First-principles data

TiNb5 (C2/m, no. 12), Hf_Ti, 1-in-4 replacement by PET-MAD-S 1.6 (machine-learned potential) -> energy of substitution 0.1 eV
Ga2AlAsSb2 (Cm, no. 8), Mg_Al, 1-in-6 replacement by r2SCAN+D3(BJ)-ATM (remark: doubtful) -> energy of substitution 0.4 eV